detailed balance with unit sticking on optB88-vdW//rev-vdW-DF2 run on CH₃CH₂CH₂CH₃ adsorbate on Ir(211) (remark: the same calculation in rev-vdW-DF2 missed its lab check on binding energies) finished: lg(k_des/s⁻¹) at T = 200 °C = 7.5, lg(k_des/s⁻¹) at T = 300 °C = 8.9, lg(k_des/s⁻¹) at T = 400 °C = 9.8
PBEsol run on diamond-cubic Ge in Fd-3m, N on Ge's site next to Si on Ge's site, at the measured lattice, charge +1, C3v symmetry, local vibrational mode: the 2nd highest of 4, shared by the defect's N and Si, 2-fold degenerate finished: harmonic vibrational frequency (64-site supercell, single k-point) = 381 1/cm
r2SCAN run on tetragonal (P42/nmc) Hf0.5Zr0.5O2, clamped to the polar phase's (001) plane at +1% biaxial strain, in its own lowest orientation, one quasi-random Hf16Zr16O64 cell (remark: not checked against measurements) finished: shortest lattice parameter of the pseudocubic cell = 5.054 Å, second-longest pseudocubic lattice parameter = 5.101 Å, longest pseudocubic lattice parameter = 5.319 Å
HSE06 ΔSCF on r2SCAN+rVV10 geometries run on bare Si(100), with buckled dimers (p(2×2)), C atom (in C6H7; bonded to H and 2 C; one of 4 alike) of reacted Pt(MeCp)Me3 (split into C8H13Pt (on Si) and CH3 (on Si)), coverage 0.85 per nm² (remark: not checked against measurements; other products may be lower; less sure, as electrons probably drifted into a level that the hole pulls down) finished: core-level C 1s binding-energy shift (relative to C bonded to H, 2 C and Pt in gaseous Pt(MeCp)Me3, 1.43, 1.43 and 2.33 Å from its heavy neighbours) = -0.63 eV
LAK run on substitutional N_O in the O-enriched (+5.6 O/nm²) Mo(110)/m-HfO₂(010)/Mo(110) junction, distance to the outermost electrode plane 1.7 Å, interface 1, neighbours: 2 Hf, 1 Mo, sheet density 9.4×10¹³ cm⁻² (remark: one site in one model; only its sign was checked against measurements) finished: electron barrier shift (positive for an increase in effective work function) = 0.04 eV
r2SCAN+rVV10 run on Ge_Ga in free-standing monolayer GaS finished: favoured charge state q for E_F in the middle of the gap = 1 e
HSE06 (relaxed in HSE06) run on H interstitial in amorphous In-Zn-O (In:Zn = 1:2), site-averaged value (remark: a learned potential made the glass; not checked against measurements; some of its traps are shallow in r2SCAN, and may ionise in a larger cell) finished: E_rel of OH next to two trapped electrons (charge -1, hydride taken as zero) = -0.28 eV
HSE06 run on 4H-SiC, vacancy–As defect pair (Vac_Si–As_Si), 4H polytype, charge -1, spin 1, on the quasi-cubic site of Si and the quasi-cubic site of Si, about C1 symmetry, nucleus: Si with 4 C at 1.84 to 1.90 Å, 1.84 Å from the atom with the most spin (remark: the isotropic part lacks core polarization) finished: Fermi-contact hyperfine coupling a for silicon-29 = 14.8 MHz, ²⁹Si anisotropic hyperfine parameter b (with A∥ = a + 2b) = -0.68 MHz
r2SCAN ΔSCF on r2SCAN+rVV10 geometries run on adsorbate-free Al(111), Zn atom (in C2H5Zn; bonded to C, and to 3 Al of the surface) of reacted ZnEt2 (split into C2H5Zn (on Al) and C2H5 (on Al)), surface coverage 0.91 nm⁻² (remark: its lab check passed, but had no case like this; its calibration, in a metal, may not carry over; other products may be lower) finished: Zn 2p3/2 core-level binding energy relative to E_F (calibrated against one experimental peak) = 1021.39 eV
B3LYP-D4/C-PCM with no outer waters run on aqueous [Cr(NH3)6]³⁺, octahedral, quartet finished: nitrogen–hydrogen bond length for the most positive hydrogen = 1.025 Å, vibrational ZPE = 618.0 kJ mol⁻¹, harmonic frequency of the symmetric chromium–ligand stretching mode = 445 1/cm, coordination number of Cr = 6
r2SCAN ΔSCF run on orthorhombic Hf₀.₅Zr₀.₅O₂ thin film between (111)-oriented TiN electrodes, N atom (bonded to 6 Ti at 2.13 to 2.16 Å; 3.0 Å from the defect's centre; 3.5 Å into the electrode from the electrode's outer plane that the polarization points towards) at an N vacancy (3.5 Å into the electrode from the electrode's outer plane that the polarization points towards) in a stack (remark: atoms' shifts narrowly missed their lab check; one small model of the interface; the stack's own moments are left out) finished: N 1s CLS vs. the same atom with the defect absent = 0.07 eV
r2SCAN run on N on O's site in amorphous In-Ga oxide (In:Ga = 1:2), at an O site originally bonded to Ga at 1.78 Å, In at 2.05 Å, In at 2.12 Å (remark: a learned potential made the glass; not checked against measurements, and a related check on crystals missed; one site in one model; includes a lasting rearrangement of the glass) finished: charge-state transition level (+/-) referenced to the VBM = 0.78 eV
r2SCAN run on initially clean TiN(100) surface with O added to a coverage of 1.4 × 10¹⁴ cm⁻², recoil ejection of O from the surface, outermost O atom with 1 O-Ti bond to the surface, recoil along the outward surface normal, 0.71 nm² cell, 0 K (remark: not checked against measurements) finished: frozen-geometry removal energy E_rem of neutral O = 7.63 eV
rev-vdW-DF2 run on β-Si₃N₄(0001) covered with NH₂ (6.0 nm⁻²) and NH (6.0 nm⁻²), band of the symmetric C-H stretch of CH2 bonded to two C (mixed with the symmetric C-H stretch of CH3 bonded to C; one mode per cell) at the reacting site after the step N-H* + Si(nPr)Cl3 → N-Si(nPr)Cl2* + HCl, 1.5 nm² surface cell (remark: the product may have lower forms) finished: average length of the stretching bonds = 1.106 Å
scalar-relativistic CCSD(T) run on isolated neutral Cl–Ni atom pair, ΔE = E_pair − ΣE_atom, lowest electronic state identified (remark: not checked against measurements) finished: interatomic potential energy U(r) at r = 0.2 Å = 9028.3 eV, interatomic potential energy U(r) at r = 0.25 Å = 5637.2 eV, interatomic potential energy U(r) at r = 0.3 Å = 3667.9 eV, interatomic potential energy U(r) at r = 0.35 Å = 2454.7 eV, interatomic potential energy U(r) at r = 0.4 Å = 1702.9 eV, interatomic potential energy U(r) at r = 0.45 Å = 1225.7 eV
ωB97M-V/SMD//B3LYP-D4 with 12 explicit outer waters run on the aqueous equilibrium [Pd(H2O)4]²⁺ + C6H5N3 ⇌ [Pd(C6H5N3)(H2O)3]²⁺ + H2O, ligand, in any protonation state: benzotriazole (remark: this method missed its lab check; the method's mean absolute error on like measurements is 1.8 log units; a structure keeps a stray imaginary mode) finished: decadic logarithm of the complexation constant at 25 °C = 7.8, Δ_rG⦵(25 °C) = -44.7 kJ mol⁻¹
scalar-relativistic PBE0 run on isolated neutral H–Mn atom pair, ΔE = E_pair − ΣE_atom, lowest electronic state identified (remark: not checked against measurements) finished: interatomic potential energy U(r) at r = 0.05 Å = 5047.2 eV, interatomic potential energy U(r) at r = 0.07 Å = 3203.5 eV, interatomic potential energy U(r) at r = 0.1 Å = 1902.5 eV, interatomic potential energy U(r) at r = 0.125 Å = 1345.9 eV, interatomic potential energy U(r) at r = 0.15 Å = 1002.4 eV, interatomic potential energy U(r) at r = 0.2 Å = 608.4 eV
r2SCAN+rVV10 run on slab model of the orthorhombic Pca21 Hf₀.₅Zr₀.₅O₂ (001) surface (free-standing, 4 cation layers), alternately stacked Hf and Zr planes, polar direction parallel to c, bare faces designated by the polarization of the bulk-truncated slab (remark: not checked against measurements; the film left that phase as it relaxed, and what it became depends on the search) finished: average cation Bader charge in cation layer 1 (counted from the positive polar surface) = 2.60 e, average cation Bader charge in cation layer 2 (counted from the positive polar surface) = 2.66 e, average cation Bader charge in cation layer 3 (counted from the positive polar surface) = 2.66 e, average cation Bader charge in cation layer 4 (counted from the positive polar surface) = 2.60 e
r2SCAN on PBEsol geometries run on Ta2N in P-3m1, randomly placed N vacancies, 6.1 per 100 lattice sites, or 18% of the N sites (remark: a cell changed shape, which a film might not allow) finished: approx. Ta share of PDOS(E_F) = 96 %, approx. N share of PDOS(E_F) = 4 %
HSE06 run on interstitial H near the Si₀.₅Ge₀.₅/Si(001) interface, with the Si₀.₅Ge₀.₅ pseudomorphic, depth 1.4 Å in Si₀.₅Ge₀.₅ from interface 1, 1 Ge + 1 Si neighbours for q = +1, 1 Si for q = -1 (remark: one site in one model; its depth differs with its charge; this method missed its lab check) finished: Fermi level position above the Si₀.₅Ge₀.₅ VBM where the stable charge state changes between +1 and -1 = 0.21 eV, distance below the Si₀.₅Ge₀.₅ CBM of the Fermi level at which charge states +1 and -1 have equal formation energy = 0.53 eV, (+1/-1) charge transition level above the Si VBM = 0.72 eV, E_CBM(Si) − ε(+1/-1) = 0.41 eV
RPBE-D3//r2SCAN+rVV10 run on RuO₄ + chlorinated monoclinic HfO₂(1̄11) system with 2.3 terminal and 6.9 bridging Cl per nm², molecularly adsorbed at 0.76 per nm² (remark: not checked against measurements) finished: adsorption energy (negative if bound) = -0.36 eV
r2SCAN+rVV10 run on restructured a-InGaZnO₄ with OH groups after adsorption of 1.7 HCl molecules per nm², 1.16 nm² supercell (remark: a rebuilt layer, which a real surface needn't reach; one patch of a glass that a learned potential made) finished: valence band maximum of the slab's upper half relative to vacuum = -6.97 eV, conduction band minimum of the slab's upper half relative to vacuum = -4.65 eV
CCSD(T)//ωB97X-D3(BJ) run on gas-phase dissociative electron attachment e⁻ + MoO(OMe)2 → MoO(OMe)⁻ + OCH3 (remark: not checked against measurements; some of this molecule's thresholds have a large triples correction; a ground state's spin is unsure) finished: minimum energy thermochemically required for the reaction at 0 K = 2.98 eV
a collision-limit estimate on PBE0-D3(BJ) run on gas-phase reaction WCl5(OH) → WCl4(OH) + Cl (remark: not checked against measurements) finished: log10(k∞,max/s⁻¹) at 200 °C = -6.1, log10(k∞,max/s⁻¹) at 300 °C = -2.0, log10(k∞,max/s⁻¹) at 400 °C = 0.8